DFT results

Cu₄Sr₃Ba in #156 by r2SCAN+rVV10 => absorption cross section per unit volume of a small sphere in water from 400 to 700 nm 41 μm²/μm³, absorption cross section per unit volume of a small sphere in water from 700 to 1350 nm 7.2 μm²/μm³
Zn₂RhSc in #139 by DFT (r2SCAN) => absorption cross section per unit volume of a small sphere in water from 400 to 700 nm 8.6 μm²/μm³, absorption cross section per unit volume of a small sphere in water from 700 to 1350 nm 7.4 μm²/μm³
ZrSc₃C₂Sb₂ in #156 by DFT (r2SCAN) => absorption cross section per unit volume of a small sphere in water from 400 to 700 nm 19 μm²/μm³, absorption cross section per unit volume of a small sphere in water from 700 to 1350 nm 4.2 μm²/μm³
BaNiAuGa2 in P4/nmm by DFT (r2SCAN) => absorption cross section per unit volume of a small sphere in water from 400 to 700 nm 24 μm²/μm³, absorption cross section per unit volume of a small sphere in water from 700 to 1350 nm 5.0 μm²/μm³
TiInCuSe₂S in #63 by DFT (r2SCAN) => absorption cross section per unit volume of a small sphere in water from 400 to 700 nm 15 μm²/μm³, absorption cross section per unit volume of a small sphere in water from 700 to 1350 nm 4.0 μm²/μm³
ZnMg₄Ca₂ in #166 by DFT (r2SCAN) => absorption cross section per unit volume of a small sphere in water from 400 to 700 nm 16 μm²/μm³, absorption cross section per unit volume of a small sphere in water from 700 to 1350 nm 2.8 μm²/μm³
TaNbAuC in R3m by DFT (r2SCAN) => absorption cross section per unit volume of a small sphere in water from 400 to 700 nm 13 μm²/μm³, absorption cross section per unit volume of a small sphere in water from 700 to 1350 nm 4.7 μm²/μm³
cubic ReO₃ in #221 by DFT (r2SCAN) => absorption cross section per unit volume of a small sphere in water from 400 to 700 nm 40 μm²/μm³, absorption cross section per unit volume of a small sphere in water from 700 to 1350 nm 4.3 μm²/μm³
PtY₆Te₅ in #12 by r2SCAN+rVV10 => absorption cross section per unit volume of a small sphere in water from 400 to 700 nm 12 μm²/μm³, absorption cross section per unit volume of a small sphere in water from 700 to 1350 nm 8.9 μm²/μm³
Sn₃AgCa₄ in #123 by DFT (r2SCAN) => absorption cross section per unit volume of a small sphere in water from 400 to 700 nm 25 μm²/μm³, absorption cross section per unit volume of a small sphere in water from 700 to 1350 nm 7.0 μm²/μm³
Ga₁₂Y₄Ge in #229 by DFT (r2SCAN) => absorption cross section per unit volume of a small sphere in water from 400 to 700 nm 11 μm²/μm³, absorption cross section per unit volume of a small sphere in water from 700 to 1350 nm 2.6 μm²/μm³
Sb2AsSe in Cm by r2SCAN+rVV10 => absorption cross section per unit volume of a small sphere in water from 400 to 700 nm 11 μm²/μm³, absorption cross section per unit volume of a small sphere in water from 700 to 1350 nm 4.8 μm²/μm³
Rh₄Hf₃Sc in #47 by DFT (r2SCAN) => absorption cross section per unit volume of a small sphere in water from 400 to 700 nm 20 μm²/μm³, absorption cross section per unit volume of a small sphere in water from 700 to 1350 nm 6.7 μm²/μm³
RhY₂Si₃ in #191 by DFT (r2SCAN) => absorption cross section per unit volume of a small sphere in water from 400 to 700 nm 15 μm²/μm³, absorption cross section per unit volume of a small sphere in water from 700 to 1350 nm 6.4 μm²/μm³
Ca2Pd5Ga2Al in P4/mbm by DFT (r2SCAN) => absorption cross section per unit volume of a small sphere in water from 400 to 700 nm 31 μm²/μm³, absorption cross section per unit volume of a small sphere in water from 700 to 1350 nm 4.5 μm²/μm³
IrRu₅Zr₆ in #71 by DFT (r2SCAN) => absorption cross section per unit volume of a small sphere in water from 400 to 700 nm 11 μm²/μm³, absorption cross section per unit volume of a small sphere in water from 700 to 1350 nm 5.0 μm²/μm³
IrY₂B₆ in #55 by DFT (r2SCAN) => absorption cross section per unit volume of a small sphere in water from 400 to 700 nm 12 μm²/μm³, absorption cross section per unit volume of a small sphere in water from 700 to 1350 nm 6.7 μm²/μm³
Pt₃Ca₄ in #166 by DFT (r2SCAN) => absorption cross section per unit volume of a small sphere in water from 400 to 700 nm 21 μm²/μm³, absorption cross section per unit volume of a small sphere in water from 700 to 1350 nm 7.1 μm²/μm³
RhRuSrGe₂ in #119 by DFT (r2SCAN) => absorption cross section per unit volume of a small sphere in water from 400 to 700 nm 16 μm²/μm³, absorption cross section per unit volume of a small sphere in water from 700 to 1350 nm 7.3 μm²/μm³
Au₄MgCa in #191 by DFT (r2SCAN) => absorption cross section per unit volume of a small sphere in water from 400 to 700 nm 33 μm²/μm³, absorption cross section per unit volume of a small sphere in water from 700 to 1350 nm 5.7 μm²/μm³
AlAu₄Ba in #12 by DFT (r2SCAN) => absorption cross section per unit volume of a small sphere in water from 400 to 700 nm 22 μm²/μm³, absorption cross section per unit volume of a small sphere in water from 700 to 1350 nm 5.3 μm²/μm³
Ti2Ir3In2 in R-3m by DFT (r2SCAN) => absorption cross section per unit volume of a small sphere in water from 400 to 700 nm 8.2 μm²/μm³, absorption cross section per unit volume of a small sphere in water from 700 to 1350 nm 4.6 μm²/μm³
AlRh₂Sc in #123 by DFT (r2SCAN) => absorption cross section per unit volume of a small sphere in water from 400 to 700 nm 16 μm²/μm³, absorption cross section per unit volume of a small sphere in water from 700 to 1350 nm 6.2 μm²/μm³
Ir₅Sc₃Si₂ in #127 by DFT (r2SCAN) => absorption cross section per unit volume of a small sphere in water from 400 to 700 nm 15 μm²/μm³, absorption cross section per unit volume of a small sphere in water from 700 to 1350 nm 2.1 μm²/μm³
Al₇Ag₂Sr₃ in #166 by DFT (r2SCAN) => absorption cross section per unit volume of a small sphere in water from 400 to 700 nm 17 μm²/μm³, absorption cross section per unit volume of a small sphere in water from 700 to 1350 nm 5.3 μm²/μm³
Ir₂Nb₃Ta₃ in #155 by DFT (r2SCAN) => absorption cross section per unit volume of a small sphere in water from 400 to 700 nm 9.2 μm²/μm³, absorption cross section per unit volume of a small sphere in water from 700 to 1350 nm 3.1 μm²/μm³
ZnNiSr in #187 by DFT (r2SCAN) => absorption cross section per unit volume of a small sphere in water from 400 to 700 nm 19 μm²/μm³, absorption cross section per unit volume of a small sphere in water from 700 to 1350 nm 7.0 μm²/μm³
Mg4Pd15Zn in P4/mmm by DFT (r2SCAN) => absorption cross section per unit volume of a small sphere in water from 400 to 700 nm 17 μm²/μm³, absorption cross section per unit volume of a small sphere in water from 700 to 1350 nm 5.2 μm²/μm³
La₄CaTe₅ in #139 by r2SCAN+rVV10 => absorption cross section per unit volume of a small sphere in water from 400 to 700 nm 14 μm²/μm³, absorption cross section per unit volume of a small sphere in water from 700 to 1350 nm 25 μm²/μm³
rock salt YSb by r2SCAN+rVV10 => absorption cross section per unit volume of a small sphere in water from 400 to 700 nm 13 μm²/μm³, absorption cross section per unit volume of a small sphere in water from 700 to 1350 nm 4.4 μm²/μm³
Hf2Rh2Al in Immm by DFT (r2SCAN) => absorption cross section per unit volume of a small sphere in water from 400 to 700 nm 16 μm²/μm³, absorption cross section per unit volume of a small sphere in water from 700 to 1350 nm 5.7 μm²/μm³
ZrHf₃N₂ in #12 by DFT (r2SCAN) => absorption cross section per unit volume of a small sphere in water from 400 to 700 nm 17 μm²/μm³, absorption cross section per unit volume of a small sphere in water from 700 to 1350 nm 7.3 μm²/μm³